r²SCAN gives the C–N complex (C_O–N_O) in baddeleyite (ZrO2) (charge +1, at a 3-fold site of O, C1 symmetry, local vibrational mode: the only one, mainly a stretch of N-C) (remark: its lab check passed, but had no case like this) a ν_harm(¹⁵N) − ν_harm(¹⁴N) for isotopic substitution of the defect N of -21.7 cm⁻¹ and a harmonic vibrational frequency shift on substituting ¹³C for the defect's ¹²C of -33.1 cm⁻¹.

r²SCAN gives the As–B complex (As_N–B_Ga) in alpha-GaN (charge +2, C1 symmetry, local vibrational mode: the 7th highest of 8, in a phonon gap) (remark: its lab check passed, but had no case like this) a Δω_harm (¹¹B→¹⁰B at defect B) of 2.8 cm⁻¹.

r²SCAN gives the Be–Sc complex (Be_Si–Sc_Si) in 4H-SiC (P63mc, #186) (4H polytype, charge -1, C1 symmetry, local vibrational mode: the only one, mostly of atoms other than the defect's Be, in a phonon gap) (remark: its lab check passed, but had no case like this; the structure may be metastable in r2SCAN; the structure changed as it relaxed) a change in harmonic vibrational frequency when carbon-13 replaces one carbon-12 atom 1.82 Å from the defect's beryllium of -11.8 cm⁻¹.

r²SCAN gives the Mg–P complex (Mg_In–P_In) in zinc-blende InP (F-43m, #216) (charge -1, C1 symmetry, local vibrational mode: the 7th highest of 14 found about its light atoms, mostly of atoms other than the defect's P and Mg, in a phonon gap) (remark: its lab check passed, but had no case like this; further local modes may be missing) a Δω_harm (²⁴Mg → ²⁶Mg at the defect Mg) of -0.3 cm⁻¹.

r²SCAN gives the Si–Si complex (Si_Ge–Si_Ge) in diamond-cubic Ge (Fd-3m, #227) (at the measured lattice, charge 0, D3d symmetry, local vibrational mode: the 3rd highest of 3, shared by the defect's Si and Si, 2-fold degenerate) a harmonic isotope shift for ²⁸Si → ³⁰Si at both Si atoms of the defect of -9.4 cm⁻¹.